DFT results

## Si₂CN₄ (silicon carbodiimide nitride) [#41], Cu replacing Si
r2SCAN results
d_NN(Cu–C) at q = +2: 1.90 Å
displacement of Cu from the lattice site in charge state +2: 1.54 Å
d_NN(Cu–C) at q = +1: 1.81 Å
displacement of Cu from the lattice site in charge state +1: 1.50 Å
d_NN(Cu–N) at q = 0: 1.85 Å
displacement of Cu from the lattice site in charge state 0: 0.17 Å

## cleavage of SiHCl₃* into SiCl₃* + H* on a CoSi₂(111) slab terminated by Si and pre-covered by 0.7 iPr-dad per nm², 1.49 nm² cell, iPr-dad: 1,4-diisopropyl-1,4-diazabutadiene
r2SCAN+rVV10//rev-vdW-DF2 results
remark: the same calculation in rev-vdW-DF2 missed its lab check on clean surfaces' barriers; DFT didn't follow the whole path
E_TS − E_IS, with the adsorbed reactant as initial state: 0.33 eV
E_a,app (from the gas-phase reactant): -0.18 eV